{"formula": "LiO2Ta", "sg": "P3m1, #156", "case": "ordering with P3m1 symmetry, 38% of pairs unlike", "xc": "AM05", "remark": "doubtful: it includes the strain energy of another functional's geometry", "E − E(P63/mmc ordering) [meV per atom]": 297.2}
{"formula": "N2NbY", "sg": "P-6m2, #187", "xc": "MACE-MPA-0 (machine-learned potential)", "E − E(P63/mmc ordering) [meV per atom]": 125.9}
{"formula": "AsLu2Te", "sg": "P-3m1, #164", "xc": "HISS+SOC", "remark": "doubtful: it includes the strain energy of another functional's geometry", "E − E(P63/mmc ordering) [meV per atom]": 107.9}
{"formula": "MgMoN2", "sg": "P3m1", "case": "P3m1 order with 25% unlike pairs", "xc": "rSCAN", "remark": "doubtful: it includes the strain energy of another functional's geometry", "E − E(P63/mmc ordering) [meV per atom]": 411.0}
{"formula": "MoN2Zn", "sg": "P3m1, #156", "xc": "DFT (LDA)", "remark": "doubtful: it includes the strain energy of another functional's geometry", "E − E(P63/mmc ordering) [meV per atom]": 438.6}
{"formula": "LuNaTe2", "sg": "P-6m2, #187", "xc": "TPSS", "remark": "doubtful: it includes the strain energy of another functional's geometry", "E − E(P63/mmc ordering) [meV per atom]": 254.7}
{"formula": "N2NbSc", "sg": "P-3m1, #164", "xc": "DFT (LDA)", "remark": "doubtful: it includes the strain energy of another functional's geometry", "E − E(P63/mmc ordering) [meV per atom]": 187.3}
{"formula": "ordered Hf0.5Zr0.5C", "sg": "P3m1, #156", "xc": "WC", "remark": "doubtful: it includes the strain energy of another functional's geometry", "E − E(P63/mmc ordering) [meV per atom]": 8.195}
{"formula": "FeP2W", "sg": "P-6m2, #187", "xc": "HSE03", "remark": "doubtful: it includes the strain energy of another functional's geometry", "E − E(P63/mmc ordering) [meV per atom]": 94.75}